Calculated properties

At the LAK on r2SCAN geometries level, a Ga atom (bonded to 5 O; 3.18 Å from the defect) at an O vacancy (charge +2; the missing O was bonded to 2 Ga and 1 Zn; nearest metals Ga at 1.8 Å, Zn at 2.4 Å, Ga at 2.5 Å, Ga at 3.2 Å and Ga at 3.5 Å) in amorphous Ga-Zn-O with Ga:Zn = 5:1 (remark: such values missed their lab check; a learned potential made the glass) shows a ⁷¹Ga C_Q of 14.9 MHz.

According to r2SCAN with semicore states, a Ga atom (bonded to 4 O at 1.85 to 1.91 Å) in amorphous In-Ga oxide (In:Ga = 1:5) (defect-free, quenched sample 5) (remark: such values missed their lab check; a learned potential made the glass) has a ⁷¹Ga C_Q of 20.8 MHz.

According to LAK on r2SCAN geometries, a Ga atom (bonded to 5 O; 3.92 Å from the defect) at an O vacancy (charge 0; the missing O was bonded to 2 Ga and 1 Zn; nearest metals Ga at 1.6 Å, Ga at 1.7 Å, Zn at 2.7 Å, Ga at 3.4 Å and Zn at 3.5 Å) in In-Ga-Zn oxide (amorphous, 2:3:1 metal atomic ratio) (remark: such values missed their lab check; a learned potential made the glass) has a ⁷¹Ga C_Q of -9.4 MHz.

According to HSE06 on r2SCAN geometries, a Ga atom (bonded to 5 O; 3.08 Å from the defect) at interstitial H (charge -1; as H on metal; nearest metals Ga at 1.6 Å, Ga at 2.3 Å, Ga at 3.0 Å, Ga at 3.1 Å and Ga at 3.2 Å) in Ga2O3 in the amorphous state (remark: such values missed their lab check; a learned potential made the glass; usually not the lowest form at this charge) has a ⁷¹Ga C_Q of 18.8 MHz.